Calculated properties

r2SCAN+rVV10 run on (O2)RhF5 (C2/m, monoclinic) finished: calculated band gap = 0.0 eV